{"compound": "lithium niobite (LiNbO₂)", "space_group": "P6₃/mmc, #194", "system": "element: Nb", "method": "DFT-r2SCAN", "mean screening shift of Nb 3d5/2 [eV]": 0.77}
{"compound": "Cu2InAlSe4", "space_group": "I-4", "method": "r2SCAN+rVV10", "volume [Å³/atom]": 22.8}
{"compound": "VCs₃F₈", "space_group": "P6₃mc, #186", "method": "r2SCAN+U", "shear modulus [GPa]": 6, "Young's modulus [GPa]": 17}
{"compound": "Al2GeTe", "space_group": "I-42d", "method": "derived from AMSET without the carriers' screening of phonons (r2SCAN's bands fitted to HSE06's, with spin-orbit coupling), and from the phonons' Boltzmann equation (r2SCAN+rVV10)", "peak figure of merit with electrons at 600 K for the lattice scaled from 300 K": 0.158}
{"compound": "La2Ag3Zn", "space_group": "Cm", "system": "(20-1) surface", "method": "DFT-r2SCAN", "surface energy [J/m2]": 0.85}
{"compound": "Mn₂TlS₄", "space_group": "P2/m, #10", "method": "r2SCAN+DMFT at 600 K with a fixed double counting", "resistivity's change with a tenth of the assumed scattering rate [%]": 9, "paramagnet's power factor at 600 K by DMFT [μW/(cm K²)]": 6.7, "paramagnet's electronic thermal conductivity at 600 K by DMFT [W/(m K)]": 1.9}
{"compound": "Ba5W2N7", "space_group": "P-1", "method": "DFT-r2SCAN", "static dielectric constant": 17.0}
{"compound": "Ti3Bi2", "space_group": "R-3m", "method": "DFT-r2SCAN", "largest atomic moment [μB]": 0.69, "magnetisation [T]": 0.00, "size of the spin polarisation at Fermi level [%]": 0.00, "lead of parallel spins over the best other order [meV per magnetic atom]": -26}